Calculated properties

crystal	system	functional	remark	result
thermal ALD cycle Co(CH2CHCH2)(CO)3 → purge → SiHCl3 → purge → H2 → purge for CoSi2 on the Si-terminated (111) surface of CoSi2	doses: 10 Pa for 2 s then 100 Pa for 10 s then 100 Pa for 10 s, with 5 s purges	a mean-field microkinetic model on r2SCAN+rVV10//rev-vdW-DF2 (worse than guessing on published processes)	this model missed its lab check; growth from the precursor alone may be false; the model has no sink for the precursor's carbon, so any that stays limits growth; saturation is unsure, as dense layers rebuild the surface; unlimited, CVD-like growth from an endless supply of gas, off the film's composition, with solid C favoured	net Co growth per cycle (300 °C) 4.2 atoms/nm²; net Si growth per cycle (300 °C) 0.69 atoms/nm²; net Co growth per cycle (400 °C) 11 atoms/nm²
thermal ALD of Co on Co(0001) from Co2(CO)8, then O3	doses: 10 Pa for 2 s then 100 Pa for 10 s, with 5 s purges	a mean-field microkinetic model on r2SCAN+rVV10//rev-vdW-DF2 (worse than guessing on published processes)	this model missed its lab check; the growth of metal is probably false, as such processes give oxides; the model has no sink for the precursor's carbon, so any that stays limits growth; unlimited, CVD-like growth from an endless supply of gas	net Co growth per cycle (100 °C) 78 atoms/nm²
thermal ALD of CoSi on Co/Si-terminated CoSi(100) from CoCp2, then SiH2I2	doses: 10 Pa for 2 s then 100 Pa for 10 s, with 5 s purges	a mean-field microkinetic model on optB88-vdW//rev-vdW-DF2 (worse than guessing on published processes)	this model missed its lab check; growth from the precursor alone may be false; the model has no sink for the precursor's carbon, so any that stays limits growth; some by-products' volatility is assumed; no growth of CoSi, with solid C favoured; that may be false, as this functional puts deposition too far uphill	net Co growth per cycle (200 °C) 0.00 atoms/nm²; net Si growth per cycle (200 °C) 0.00 atoms/nm²